With GGA-PBEsol, we obtain for Sr4RuSi (P4/nmm) a bulk modulus of 20 GPa.